{"formula": "W3MoSe8", "sg": "Imm2", "case": "neutral Va_Se (site 2 of 4), cell size N_atoms = 24", "xc": "rVV10", "average displacement of first-nearest-neighbor atoms away from the defect site [Å]": -0.089, "maximum host-atom displacement [Å]": 0.107}
{"formula": "NiSb2", "sg": "Pnnm", "case": "(010) surface, 9.6 Å film", "xc": "LDA", "D(E) averaged from about 0.2 eV below to about 0.2 eV above E_F [states/eV per atom]": 0.533}